formula & system & functional & effective coordination number of Be & mean bond length of Be [Å] & effective coordination number of Zr & mean bond length of Zr [Å] & effective coordination number of O & mean bond length of O [Å] \\
\hline
polar orthorhombic (Pca21) ZrO$_{2}$ with Be on 3.12% of the cation sites and compensating vacancies on 1.56% of the O sites & ε$_{xx}$ = ε$_{yy}$ = +2% referred to the polar phase's (001) plane, this phase's own lowest-energy orientation, one SQS realization, Zr$_{31}$BeO$_{63}$ & r²SCAN+rVV10 & 3.0 & 1.576 & 6.4 & 2.148 & 3.2 & 2.123 \\